Relaxed structures from a DFT study of an ordered monolayer of the phosphonic acid C18H39O3P (R-PO(OH)2 → RPO3H* + H*, R = octadecyl, H* on a surface anion) on bare rutile GeO2(110)

They can include metastable forms, forms that only their symmetry keeps from distorting, and reference structures, such as a clean host or a free molecule. Many lattices were held, and may come from another functional. Learned potentials proposed many of the starting structures, and made any amorphous part.

A slab (54 C, 32 Ge, 117 H, 73 O and 3 P atoms), relaxed in rev-vdW-DF2 with the first 48 atoms held:
279
Lattice="-9.6114 8.4022 0 -4.6508 -3.3609 0 0 0 54" pbc="T T F"
O -6.474 -0.84 1
O -4.149 0.84 1
O -10.117 4.201 1
O -7.792 5.882 1
Ge -5.311 0 2.066
Ge -2.986 1.681 2.066
Ge -11.28 3.361 2.066
Ge -8.954 5.041 2.066
O -4.167 -1.585 2.162
O -1.841 0.096 2.162
O -6.456 1.584 2.163
O -10.135 1.776 2.162
O -4.131 3.264 2.163
O -7.81 3.457 2.162
O -12.424 4.944 2.163
O -10.099 6.625 2.163
Ge -2.327 -1.681 2.459
Ge -0.002 0 2.459
Ge -8.296 1.68 2.459
Ge -5.97 3.361 2.459
O -6.474 -0.841 3.44
O -4.149 0.84 3.44
O -10.117 4.2 3.44
O -7.792 5.881 3.44
O -2.328 -1.681 4.256
O -0.002 0 4.256
O -8.296 1.68 4.256
O -5.971 3.361 4.256
Ge -6.475 -0.841 5.282
Ge -4.149 0.84 5.282
Ge -10.118 4.201 5.282
Ge -7.792 5.881 5.282
O -4.598 -0.989 5.391
O -2.272 0.692 5.391
O -6.026 0.988 5.39
O -10.566 2.372 5.391
O -3.701 2.668 5.39
O -8.241 4.053 5.391
O -11.995 4.349 5.39
O -9.669 6.029 5.39
Ge -3.49 -2.521 5.512
Ge -1.165 -0.841 5.512
Ge -7.133 2.52 5.512
Ge -4.808 4.201 5.512
O -2.328 -1.681 6.677
O -0.002 -0.001 6.677
O -8.296 1.68 6.677
O -5.971 3.36 6.677
O -6.471 -0.842 7.295
O -4.148 0.837 7.297
O -10.116 4.2 7.314
O -7.787 5.869 7.31
Ge -5.311 -0.001 8.52
Ge -2.985 1.68 8.511
Ge -11.282 3.357 8.53
Ge -8.954 5.039 8.541
O -4.198 -1.546 8.574
O -1.866 0.135 8.579
O -6.43 1.541 8.578
Ge -8.296 1.676 8.644
O -10.161 1.816 8.586
O -4.099 3.224 8.568
Ge -5.968 3.359 8.623
O -7.841 3.491 8.597
O -12.399 4.901 8.563
O -10.065 6.585 8.569
Ge -11.937 6.717 8.602
Ge -9.611 8.4 8.628
O -6.483 -0.841 9.762
O -4.144 0.851 9.764
O -10.134 4.201 9.793
O -7.791 5.891 9.791
O -5.951 3.353 10.507
O -14.243 5.026 10.538
O -11.92 6.691 10.476
O -8.299 1.659 10.559
O -4.578 -1.004 11.632
Ge -6.457 -0.849 11.68
Ge -1.196 -0.846 11.713
O -2.272 0.699 11.707
Ge -4.141 0.825 11.689
O -6.012 0.972 11.676
O -8.237 4.045 11.671
Ge -10.11 4.178 11.726
Ge -7.79 5.859 11.736
O -9.667 6.023 11.728
O -10.579 2.37 11.785
Ge -7.104 2.527 11.759
O -3.676 2.638 11.795
Ge -4.825 4.171 11.782
O -11.987 4.318 11.811
Ge -13.054 5.887 11.75
O -2.319 -1.657 12.947
O -4.69 -3.297 12.992
O -8.275 1.668 12.975
O -5.969 3.337 12.974
O -6.313 -0.845 13.612
O -4.228 0.705 13.66
O -9.974 4.175 13.675
O -7.947 5.795 13.725
H -9.363 7.865 13.724
H -8.35 1.746 13.994
H -11.033 6.501 14.071
H -5.977 3.562 14.369
P -5.247 -0.155 14.482
P -9.214 5.274 14.451
H -3.754 1.918 14.738
O -10.209 6.486 14.735
H -3.672 -1.916 14.912
O -5.884 3.676 15.433
C -4.35 -1.31 15.529
O -5.912 0.767 15.543
H -6.873 1.141 15.469
O -8.308 1.55 15.549
O -3.637 2.367 15.63
H -1.155 0.459 15.715
P -4.438 3.669 16.002
H -8.038 3.928 16.022
C -8.806 4.711 16.101
H -3.717 -0.67 16.176
H -10.434 3.314 16.347
C -5.32 -2.154 16.365
H -8.346 5.582 16.607
H -6.13 -1.507 16.742
C -10.031 4.2 16.872
H -10.831 4.963 16.874
H -13.478 4.871 17.231
H -5.388 1.552 17.534
C -4.675 -2.849 17.563
C -4.519 3.523 17.786
H -11.049 7.289 17.75
H -8.124 -0.03 18.089
H -4.197 -2.09 18.215
H -9.453 1.13 18.22
H -6.487 2.738 18.234
C -5.44 2.384 18.253
H -8.773 3.17 18.291
C -9.665 3.827 18.312
C -1.071 -0.266 18.364
H -6.533 5.65 18.439
H -1.952 0.39 18.527
H -9.355 4.733 18.868
C -10.794 3.117 19.066
H -11.647 3.808 19.201
H -6.071 -0.049 19.302
H -4.053 1.451 19.617
C -5.088 1.847 19.638
H -9.308 6.976 19.574
C -10.202 7.616 19.716
H -11.618 5.989 19.797
C -6.045 0.74 20.081
H -7.074 1.151 20.136
H -0.26 0.064 20.346
H -9.417 1.989 20.301
H -7.01 4.191 20.349
C -10.362 2.556 20.424
H -5.089 2.661 20.387
C -11.281 6.82 20.449
H -2.56 -0.939 20.597
H -2.17 1.648 21.138
H -10.118 3.387 21.113
C -6.755 5 21.063
H -7.694 5.564 21.225
H -4.686 -0.368 21.345
C -5.683 0.11 21.423
H -9.918 5.648 21.649
H -12.215 4.585 21.747
C -10.837 6.25 21.795
C -6.702 -0.922 21.905
H -7.695 -0.437 21.996
H -5.579 0.904 22.188
H -7.524 2.598 22.208
H -5.333 3.862 22.236
C -6.303 4.377 22.385
C -11.906 5.38 22.454
H -10.552 7.076 22.476
H -12.814 5.988 22.636
H -2.942 0.054 23.03
C -7.315 3.385 22.96
H -5.367 -2.103 23.126
H -8.28 3.905 23.128
H -6.104 5.176 23.124
C -6.327 -1.562 23.24
H -10.53 4.152 23.583
H -8.157 6.413 23.65
C -2.733 0.839 23.782
C -11.454 4.737 23.765
H -3.687 1.386 23.922
H -6.138 -0.767 23.987
H -8.096 0.958 24.07
H -5.899 2.209 24.1
C -6.864 2.729 24.265
C -12.511 3.824 24.386
H -11.172 5.526 24.489
H -13.428 4.412 24.591
C -7.883 1.737 24.828
H -3.637 -1.528 24.938
H -1.383 -0.381 24.947
H -8.844 2.262 24.999
H -6.656 3.512 25.02
C -2.323 0.186 25.1
H -11.121 2.571 25.472
H -8.726 4.8 25.535
C -3.382 -0.749 25.682
C -12.048 3.144 25.675
H -2.082 0.973 25.841
H -4.316 -0.18 25.856
H -6.485 0.529 25.956
H -4.057 2.687 25.956
C -7.435 1.071 26.13
C -8.443 5.569 26.28
H -11.767 3.915 26.418
H -9.369 6.142 26.488
C -8.469 0.104 26.707
H -13.872 5.277 26.846
H -11.621 6.417 26.805
H -7.203 1.851 26.88
H -4.766 4.012 26.887
C -2.942 -1.413 26.984
H -9.298 3.177 27.425
H -7.045 4.317 27.357
C -3.992 -2.346 27.585
C -7.974 4.886 27.564
H -2.677 -0.633 27.724
H -4.923 -1.774 27.771
H -7.081 -1.122 27.825
H -4.672 1.071 27.86
C -3.369 2.798 28.007
C -9.015 3.945 28.171
H -7.695 5.656 28.309
H -9.941 4.515 28.385
C -4.412 1.851 28.603
H -12.217 4.823 28.694
H -7.766 0.217 28.751
H -5.348 2.413 28.79
H -9.816 7.04 28.756
C -13.149 5.393 28.883
H -7.612 2.69 29.235
H -9.872 1.56 29.323
C -8.537 3.261 29.452
C -9.543 7.821 29.492
H -3.267 -2.228 29.62
H -0.862 -0.01 29.683
H -3.027 0.613 29.712
H -5.263 -0.539 29.791
C -3.956 1.186 29.902
C -9.574 2.323 30.07
H -8.249 4.031 30.193
H -10.494 2.896 30.3
C -5.004 0.258 30.516
H -3.683 1.967 30.637
H -8.154 6.583 30.595
H -5.939 0.827 30.686
H -10.417 5.459 30.669
C -9.081 7.158 30.79
H -8.171 1.045 31.099
H -5.805 3.29 31.226
C -9.083 1.623 31.338
C -10.128 6.233 31.407
H -13.454 4.579 31.522
H -11.05 6.812 31.614
H -5.875 -2.119 31.742
H -3.626 -0.947 31.664
C -4.56 -0.379 31.833
C -5.481 4.055 31.951
H -8.776 2.382 32.081
H -6.377 4.619 32.259
C -5.619 -1.302 32.437
H -8.746 4.972 32.488
H -4.304 0.42 32.554
H -11.017 3.846 32.593
H -6.548 -0.749 32.654
C -9.663 5.554 32.696
H -5.094 3.534 32.841
C -10.726 4.638 33.303
H -5.273 -1.757 33.378
H -9.372 6.328 33.43
H -11.638 5.204 33.556
H -10.368 4.151 34.222

A slab (54 C, 32 Ge, 117 H, 73 O and 3 P atoms), relaxed in rev-vdW-DF2 with the first 48 atoms held:
279
Lattice="4.6508 3.3609 0 -7.286 10.0826 0 0 0 54" pbc="T T F"
O 0.502 4.201 1
O 2.828 5.882 1
O -3.141 9.242 1
O -0.815 10.923 1
Ge -0.66 3.361 2.066
Ge 1.665 5.041 2.066
Ge -4.303 8.402 2.066
Ge -1.978 10.083 2.066
O 0.484 1.776 2.162
O 2.809 3.457 2.162
O -1.805 4.944 2.163
O 0.52 6.625 2.163
O -3.159 6.818 2.162
O -0.833 8.498 2.162
O -5.448 9.986 2.163
O -3.123 11.666 2.163
Ge 2.324 1.68 2.459
Ge 4.649 3.361 2.459
Ge -1.319 6.722 2.459
Ge 1.006 8.402 2.459
O 0.502 4.2 3.44
O 2.827 5.881 3.44
O -3.141 9.242 3.44
O -0.816 10.922 3.44
O 2.323 1.68 4.256
O 4.649 3.361 4.256
O -1.32 6.722 4.256
O 1.006 8.402 4.256
Ge 0.502 4.2 5.282
Ge 2.827 5.881 5.282
Ge -3.141 9.242 5.282
Ge -0.816 10.922 5.282
O 0.053 2.372 5.391
O 2.378 4.053 5.391
O -1.375 4.349 5.39
O 0.95 6.029 5.39
O -3.59 7.413 5.391
O -1.264 9.094 5.391
O -5.018 9.39 5.39
O -2.693 11.07 5.39
Ge 1.161 0.84 5.512
Ge 3.486 2.52 5.512
Ge -2.482 5.881 5.512
Ge -0.157 7.562 5.512
O 2.323 1.68 6.677
O 4.649 3.36 6.677
O -1.32 6.721 6.677
O 1.006 8.402 6.677
O 0.494 4.202 7.299
O 2.83 5.879 7.302
O -5.456 7.552 7.31
O -3.132 9.223 7.309
Ge -0.659 3.351 8.527
Ge 1.665 5.034 8.513
Ge -4.305 8.4 8.544
Ge -1.977 10.082 8.53
O 0.459 1.818 8.586
O 2.773 3.493 8.574
O -1.78 4.9 8.583
O 0.549 6.582 8.563
Ge -1.315 6.716 8.61
O -3.182 6.846 8.606
Ge 1.004 8.394 8.612
O -0.857 8.528 8.589
O -5.413 9.944 8.571
O -3.095 11.617 8.556
Ge -2.636 13.435 8.619
Ge -4.956 11.757 8.657
O 0.489 4.23 9.767
O 2.794 5.895 9.775
O -3.119 9.233 9.783
O -0.815 10.901 9.789
O -1.287 6.695 10.529
O 1.005 8.357 10.537
O -2.636 13.413 10.473
O -4.928 11.748 10.563
O 0.049 2.365 11.582
O -5 9.376 11.646
O 2.363 4.053 11.718
Ge 0.509 4.172 11.68
O -1.371 4.343 11.738
Ge 2.839 5.847 11.704
Ge -2.479 5.863 11.698
O -3.566 7.383 11.677
Ge -3.14 9.24 11.717
O 0.94 6.001 11.833
Ge -0.164 7.544 11.761
Ge -5.458 7.558 11.751
O -1.252 9.075 11.783
Ge -6.147 10.882 11.751
O -2.669 11.037 11.77
Ge -3.737 12.613 11.799
O 0.017 0.023 12.956
O 2.308 1.706 13.045
O -1.329 6.661 13.008
O 0.996 8.411 13.021
H 1.795 2.435 13.495
O -1.723 2.549 13.623
O -5.314 7.601 13.646
O -3.28 9.23 13.619
O 0.554 3.824 13.658
H -3.185 4.519 13.712
H -1.838 7.071 13.77
P -0.705 3.363 14.454
P -4.15 8.245 14.453
O -1.499 4.593 15.004
O -3.191 7.163 15.024
H -5.793 9.677 15.343
H 0.58 1.648 15.519
H -0.915 5.346 15.462
C -4.95 9.135 15.81
C -0.192 2.362 15.851
H -3.616 5.881 16
H -2.21 7.795 15.97
H 3.21 3.968 16.083
O -0.01 6.32 16.071
H 2.298 5.473 16.154
H -4.242 9.875 16.226
H -1.203 10.606 16.328
C 3.242 5.001 16.477
H 0.282 3.056 16.568
O -1.56 8.287 16.609
O -3.701 5.259 16.796
P -0.2 7.555 16.92
C -5.432 8.117 16.855
H -2.745 12.274 17.313
H -4.556 7.737 17.411
C -1.838 11.947 17.859
C 3.274 4.99 18.006
H 2.185 3.141 18.249
H 1.16 4.581 18.198
H -2.373 9.89 18.181
H -0.416 1.217 18.37
H -1.42 2.675 18.371
H -6.131 9.463 18.434
C 2.115 4.189 18.6
C -0.19 7.245 18.692
H -1.241 5.341 18.78
H -2.301 6.752 18.803
C -2.184 10.785 18.8
H 0.792 6.816 18.958
H -4.271 11.25 19.136
C -1.34 6.365 19.19
H -0.242 8.24 19.17
H -1.287 10.543 19.406
C -3.378 10.982 19.733
H -3.842 8.873 19.838
C 2.072 4.202 20.128
H 1.05 2.307 20.325
H -0.027 3.705 20.327
H -3.2 11.831 20.421
H 3.044 3.851 20.526
H 1.963 5.245 20.489
C -3.674 9.714 20.541
C 0.948 3.342 20.706
C -1.383 6.323 20.718
H -2.443 4.444 20.896
H -3.491 5.87 20.891
H -5.778 10.081 20.905
H -0.419 5.941 21.107
H -1.473 7.359 21.102
H -2.773 9.441 21.127
C -2.527 5.482 21.277
C -4.87 9.825 21.487
H -5.309 7.706 21.586
C 0.921 3.314 22.234
H -4.71 10.669 22.188
C -5.128 8.546 22.287
H -0.099 1.414 22.414
H -1.176 2.813 22.44
H 1.899 2.95 22.61
H 0.82 4.347 22.622
H -2.566 12.303 22.705
C -0.198 2.444 22.807
C -2.567 5.458 22.804
H -4.211 8.277 22.849
H 1.07 6.918 22.987
H -0.015 8.314 22.975
H -1.596 5.095 23.193
H -2.674 6.494 23.184
H -2.132 9.905 23.331
C -1.651 12.016 23.262
C 0.957 7.954 23.366
H -6.109 9.482 23.974
C -1.922 10.729 24.043
C -0.213 2.402 24.335
H 3.43 3.856 24.525
H 2.344 5.25 24.539
H -3.996 11.161 24.491
H -1.004 10.431 24.587
H 0.768 2.035 24.701
H -0.312 3.433 24.731
C 3.323 4.889 24.911
C 0.913 7.93 24.892
C -3.081 10.851 25.034
H -0.045 5.999 25.073
H -1.171 7.361 25.06
H -3.592 8.745 25.097
H -2.758 4.235 25.284
H -3.876 5.601 25.273
C -0.189 7.031 25.452
H -2.863 11.668 25.75
C -3.367 9.564 25.81
H -5.433 10.027 26.265
C 3.305 4.859 26.439
H -2.452 9.25 26.351
H 2.348 2.929 26.642
H 1.224 4.292 26.64
H -0.358 1.16 26.812
H -1.473 2.53 26.825
C -4.521 9.702 26.805
H -5.062 7.605 26.864
C 2.211 3.962 27.019
C -0.231 7.006 26.978
H -1.152 5.057 27.16
H -2.303 6.399 27.156
H 0.757 6.692 27.367
H -0.389 8.035 27.359
C -1.313 6.086 27.542
H -4.289 10.514 27.521
C -4.825 8.417 27.579
H -2.235 12.261 28.034
H -3.913 8.09 28.118
C 2.189 3.943 28.547
C -5.977 8.567 28.574
H -1.876 9.833 28.634
H 1.299 1.98 28.74
H 0.128 3.303 28.765
H 3.187 3.647 28.925
H 2.017 4.971 28.926
C 1.131 3.005 29.129
C -1.344 6.056 29.069
H -2.25 4.1 29.237
H -3.409 5.434 29.278
H -5.738 9.377 29.291
C -1.643 10.647 29.349
H -0.35 5.749 29.448
H -1.508 7.082 29.454
C -2.41 5.121 29.639
H -3.704 11.139 29.778
H -0.74 10.317 29.901
C -2.805 10.805 30.331
H -3.388 8.702 30.415
C 1.13 2.969 30.657
H 0.302 0.978 30.836
H -0.905 2.267 30.91
H 2.143 2.704 31.017
H 0.929 3.987 31.047
H -2.568 11.619 31.043
C -3.123 9.523 31.102
C 0.114 1.991 31.246
C -2.409 5.064 31.166
H 1.379 6.449 31.295
H 0.196 7.755 31.432
H -1.399 4.776 31.517
H -2.591 6.078 31.574
C 1.215 7.45 31.742
H -2.254 9.19 31.695
H -3.967 9.666 31.796
C 0.143 1.93 32.774
H 3.978 3.279 33
H 2.753 4.566 33.044
H 1.163 1.658 33.107
H -0.047 2.941 33.179
H 0.457 5.336 33.332
C 1.281 7.332 33.264
C 3.779 4.305 33.353
H -2.34 3.696 33.559
H -0.735 6.611 33.605
H -3.559 4.962 33.72
C 0.304 6.308 33.841
H 3.806 4.292 34.454
H -0.355 4.082 35.439
C 0.448 6.109 35.35
H 1.489 5.809 35.576
H -1.567 5.352 35.713
C -0.521 5.067 35.908
H 0.292 7.076 35.862
H -0.403 4.943 36.995

A slab (54 C, 32 Ge, 117 H, 73 O and 3 P atoms), relaxed in rev-vdW-DF2 with the first 48 atoms held:
279
Lattice="-9.6114 8.4022 0 -4.6508 -3.3609 0 0 0 54" pbc="T T F"
O -6.474 -0.84 1
O -4.149 0.84 1
O -10.117 4.201 1
O -7.792 5.882 1
Ge -5.311 0 2.066
Ge -2.986 1.681 2.066
Ge -11.28 3.361 2.066
Ge -8.954 5.041 2.066
O -4.167 -1.585 2.162
O -1.841 0.096 2.162
O -6.456 1.584 2.163
O -10.135 1.776 2.162
O -4.131 3.264 2.163
O -7.81 3.457 2.162
O -12.424 4.944 2.163
O -10.099 6.625 2.163
Ge -2.327 -1.681 2.459
Ge -0.002 0 2.459
Ge -8.296 1.68 2.459
Ge -5.97 3.361 2.459
O -6.474 -0.841 3.44
O -4.149 0.84 3.44
O -10.117 4.2 3.44
O -7.792 5.881 3.44
O -2.328 -1.681 4.256
O -0.002 0 4.256
O -8.296 1.68 4.256
O -5.971 3.361 4.256
Ge -6.475 -0.841 5.282
Ge -4.149 0.84 5.282
Ge -10.118 4.201 5.282
Ge -7.792 5.881 5.282
O -4.598 -0.989 5.391
O -2.272 0.692 5.391
O -6.026 0.988 5.39
O -10.566 2.372 5.391
O -3.701 2.668 5.39
O -8.241 4.053 5.391
O -11.995 4.349 5.39
O -9.669 6.029 5.39
Ge -3.49 -2.521 5.512
Ge -1.165 -0.841 5.512
Ge -7.133 2.52 5.512
Ge -4.808 4.201 5.512
O -2.328 -1.681 6.677
O -0.002 -0.001 6.677
O -8.296 1.68 6.677
O -5.971 3.36 6.677
O -6.48 -0.829 7.3
O -4.159 0.851 7.3
O -10.119 4.204 7.296
O -7.793 5.877 7.289
Ge -5.312 0.001 8.526
Ge -2.986 1.682 8.516
Ge -11.298 3.353 8.496
Ge -8.946 5.054 8.505
Ge -2.33 -1.678 8.635
O -4.197 -1.541 8.565
Ge -0.003 0.003 8.643
O -1.871 0.136 8.567
O -6.437 1.551 8.601
Ge -8.302 1.683 8.64
O -10.168 1.824 8.562
O -4.108 3.234 8.595
Ge -5.976 3.368 8.626
O -7.849 3.501 8.573
O -12.394 4.9 8.573
O -10.066 6.58 8.573
O -10.118 4.18 9.728
O -6.482 -0.843 9.768
O -4.147 0.856 9.764
O -7.774 5.867 9.794
O -6.009 3.422 10.517
O -14.259 5.041 10.517
O -11.934 6.716 10.517
O -8.34 1.717 10.563
Ge -10.138 4.216 11.535
O -6.035 1 11.648
O -4.592 -0.963 11.657
Ge -6.467 -0.834 11.697
O -2.303 0.721 11.744
Ge -4.161 0.857 11.692
O -9.673 6.014 11.675
Ge -3.498 -2.503 11.797
Ge -1.188 -0.806 11.781
Ge -7.122 2.539 11.775
O -3.695 2.672 11.759
O -8.305 4.054 11.812
Ge -4.836 4.192 11.791
O -11.97 4.335 11.787
Ge -7.808 5.881 11.804
O -10.571 2.427 11.879
O -4.673 -3.335 12.958
O -8.268 1.652 12.994
O -5.984 3.36 12.976
O -11.905 6.684 12.999
O -6.338 -0.78 13.629
O -4.261 0.788 13.653
H -11.118 5.778 13.656
O -7.899 5.809 13.743
H -8.387 1.802 14.004
O -10.36 5.066 14.082
H -9.547 7.867 14.243
H -6.04 3.65 14.377
P -5.293 -0.04 14.49
P -9.109 5.796 14.709
H -3.798 2.064 14.755
H -3.783 -1.827 15.015
O -9.504 7.251 15.12
H -6.944 1.282 15.436
O -5.958 3.804 15.427
O -5.976 0.941 15.488
O -8.395 1.7 15.547
C -4.399 -1.13 15.603
O -3.696 2.52 15.642
H -1.293 0.771 16.006
P -4.517 3.814 16.004
H -8.216 4.002 15.981
H -3.704 -0.463 16.149
C -8.713 4.951 16.233
C -5.36 -1.839 16.566
H -10.595 3.959 16.581
H -7.97 5.583 16.753
H -6.089 -1.107 16.953
C -9.945 4.679 17.111
H -10.544 5.597 17.253
H -13.528 5.17 17.402
H -5.304 1.644 17.57
C -4.677 -2.511 17.755
C -4.624 3.695 17.787
H -1.544 -0.657 18.013
H -8.227 0.242 18.128
H -9.661 1.284 18.185
H -6.533 2.751 18.178
C -5.461 2.492 18.255
H -8.745 3.341 18.305
H -4.144 -1.747 18.358
C -9.531 4.104 18.47
C -1.063 0.134 18.621
H -11.168 2.701 18.613
H -1.873 0.848 18.878
H -9.056 4.895 19.082
C -10.679 3.463 19.253
H -6.055 0.107 19.383
H -11.462 4.215 19.464
H -4.075 1.695 19.705
C -5.127 2.04 19.676
H -9.289 7.241 19.667
C -10.132 7.92 19.908
H -11.62 6.361 20.006
C -6.048 0.913 20.145
H -7.087 1.295 20.2
H -9.319 2.192 20.359
H -5.191 2.889 20.382
H -6.943 4.498 20.481
H -4.749 -3.048 20.556
C -10.221 2.806 20.559
C -11.205 7.145 20.671
H -2.442 -0.58 20.897
C -6.634 5.278 21.205
H -2.157 1.862 21.264
H -9.897 3.585 21.274
H -4.659 -0.156 21.41
H -7.544 5.876 21.409
C -5.655 0.319 21.497
H -9.823 5.879 21.75
H -12.111 4.848 21.92
C -6.662 -0.703 22.021
C -10.716 6.499 21.965
H -7.65 -0.214 22.141
H -5.54 1.133 22.239
H -7.426 2.854 22.325
H -5.218 4.068 22.311
C -6.168 4.608 22.499
C -11.78 5.628 22.634
H -10.378 7.284 22.67
H -3.067 -2.159 22.843
C -7.192 3.632 23.08
H -5.292 -1.881 23.207
H -2.874 0.284 23.176
C -6.247 -1.337 23.347
H -10.577 2.022 23.251
H -8.144 4.169 23.264
H -10.393 4.374 23.721
H -8.013 6.637 23.811
C -2.641 1.068 23.921
C -11.311 4.962 23.926
H -6.034 -0.54 24.086
H -3.589 1.62 24.084
H -7.991 1.204 24.195
H -5.781 2.427 24.194
C -6.735 2.961 24.376
C -12.364 4.046 24.549
H -11.014 5.738 24.657
H -13.28 4.633 24.759
C -7.76 1.982 24.95
H -3.52 -1.302 25.086
H -1.269 -0.155 25.058
H -8.713 2.518 25.132
H -6.504 3.737 25.13
C -2.205 0.412 25.23
H -10.973 2.788 25.627
H -8.579 5.021 25.691
C -3.256 -0.522 25.826
C -11.898 3.362 25.834
H -4.189 0.048 26.008
H -1.949 1.197 25.968
H -6.358 0.767 26.065
H -3.932 2.931 26.084
C -7.305 1.313 26.247
C -8.295 5.788 26.438
H -11.614 4.13 26.579
H -9.22 6.363 26.645
C -8.337 0.349 26.833
H -11.487 6.646 26.942
H -4.127 -2.897 26.996
H -9.282 0.897 27.019
H -7.063 2.091 26.997
C -2.807 -1.185 27.127
H -6.902 4.532 27.515
H -9.154 3.393 27.578
C -3.855 -2.116 27.733
C -7.83 5.102 27.722
H -4.785 -1.545 27.923
H -6.94 -0.876 27.942
H -2.539 -0.403 27.864
H -4.528 1.315 27.993
C -7.878 -0.317 28.13
C -8.874 4.161 28.325
H -9.801 4.732 28.534
H -7.551 5.87 28.469
C -4.265 2.096 28.733
H -12.077 5.053 28.841
H -7.62 0.463 28.872
H -5.202 2.658 28.923
H -9.676 7.27 28.909
C -13.008 5.623 29.031
H -7.476 2.905 29.394
H -9.74 1.779 29.481
C -8.401 3.478 29.608
C -9.401 8.052 29.644
H -3.125 -1.997 29.766
H -0.719 0.221 29.838
H -2.874 0.863 29.84
H -5.106 -0.294 29.928
C -3.804 1.435 30.032
C -9.439 2.542 30.226
H -8.113 4.248 30.349
H -10.358 3.117 30.457
C -4.849 0.506 30.65
H -8.006 6.819 30.743
H -5.785 1.074 30.818
H -3.53 2.218 30.765
H -10.265 5.686 30.822
C -8.935 7.39 30.94
H -8.035 1.264 31.254
H -5.67 3.509 31.393
C -8.947 1.843 31.494
C -9.977 6.46 31.56
H -13.309 4.812 31.673
H -3.466 -0.689 31.803
H -10.899 7.036 31.771
H -5.714 -1.868 31.887
C -4.403 -0.123 31.97
C -5.342 4.277 32.114
H -8.637 2.604 32.235
H -6.237 4.842 32.424
C -5.458 -1.047 32.578
H -8.586 5.202 32.633
H -4.149 0.68 32.687
H -6.389 -0.496 32.794
H -10.856 4.073 32.754
C -9.503 5.783 32.846
H -4.951 3.758 33.003
H -5.111 -1.498 33.521
C -10.559 4.865 33.461
H -9.209 6.558 33.578
H -11.47 5.43 33.722
H -10.193 4.378 34.377
